Simulation summary

We ran r2SCAN meta-GGA on hexagonal NbZrN2 (space group P-6m2, No. 187) (uniaxially strained by +4.5% along [11-20]) (remark: without LO-TO splitting) and found that its top zone-centre optical mode is 636 cm-1.